a Ga vacancy with added H near the interface of Si3N4 on the polar faces of Al0.25Ga0.75N (3.2 Å into the Al0.25Ga0.75N from interface 1, the metal face, (0001), of Al0.25Ga0.75N against Si3N4) was studied in TASK (remark: one site in one model; a metastable level in HSE06; the defect moves or rebonds away from this site; includes a wider rearrangement of the stack; the same calculation in HSE06 missed its lab check), where its trap energy E_T − E_V for the +4/+3 transition, with respect to the Al0.25Ga0.75N valence band equals 0.30 eV and its trap energy E_T − E_V for the +3/+2 transition, with respect to the Al0.25Ga0.75N valence band equals 0.03 eV.
Within TASK, a Ga dangling bond (backed by three N) with added SH near the interface of Al2O3 on Al0.25Ga0.75N(0001) (0.8 Å into the Al0.25Ga0.75N from interface 1, the Ga face, (0001), of Al0.25Ga0.75N against Al2O3) (remark: one site in one model; the glass itself may hold the carrier; a lower structure may be missing; the passivant also bonds to other atoms; the passivant doesn't stay bonded at the defect; the defect moves or rebonds away from this site; a nearby site is lower; a lower state of another sort isn't counted; its depth differs with its charge; the same calculation in HSE06 missed its lab check) is found to have a trap energy E_T − E_V for the +1/0 transition, with respect to the Al0.25Ga0.75N valence band of 0.77 eV.